Simulation summary

[DFT-r2SCAN] ZrTi₂V₂N₅ [I4/mmm], (110) surface, 6.4 Å thick: total magnetic moment per atom = 0.3 μB per atom
[DFT-r2SCAN] chalcopyrite InGaSb₂, zinc at the indium position, 1/8 substitution: lattice parameter a = 6.305 Å, unit-cell parameter c = 12.62 Å, avg. dopant–NN distance (4 neighbors) = 2.658 Å, relative change in volume per atom = -1.567 %